{"formula": "zinc-blende GaP", "sg": "F-43m", "case": "S on P's site next to S on P's site, charge +1, spin 1/2, about C2v symmetry, nucleus: P with 4 Ga at 2.35 to 2.36 Å, 9.75 Å from the atom with the most spin, mean of 2 alike", "xc": "HSE", "remark": "this charge is never the stable one; rough, as it's sensitive to the k-mesh; the isotropic part lacks core polarization", "³¹P HFC Axx (principal value of smallest magnitude) [MHz]": 30.1, "intermediate-magnitude principal value of the ³¹P hyperfine tensor [MHz]": 31.5, "³¹P principal hyperfine coupling constant (largest in magnitude) [MHz]": 33.6}